{"compound": "a free-standing (110) film of 6 cation layers cut from rutile (P42/mnm) TiO2", "system": "2×1 cell, bare, doped with 2 Dy for Ti and 1 O vacancy per 38 Å² cell, dopants in the second cation layer", "method": "PBEsol on r2SCAN+rVV10 geometries", "remark": "not checked against measurements", "solution energy (taking up bixbyite Dy2O3 and giving off rutile TiO2) [eV per Dy]": 0.432, "change in vacuum-level offset upon doping (face nearer the dopants minus far face) [eV]": 0.31}
{"compound": "unsupported (001) nanosheet comprising 6 cationic layers of orthorhombic Pca21-Hf₀.₅Zr₀.₅O₂", "system": "polar axis c, Hf and Zr in alternate planes, 1×2 cell, with 2 × (OH⁻ added on the positive face and H⁺ added on the negative face), doped with 2 Dy for Hf and 1 O vacancy per 53 Å² cell, dopants in the middle layers", "method": "r2SCAN+rVV10", "remark": "not checked against measurements; includes the doped film's leaving its phase; includes a move of the O vacancy to the surface", "Dy solution energy with bixbyite Dy₂O₃ as the Dy source and monoclinic HfO₂ as the sink [eV per Dy]": -0.215}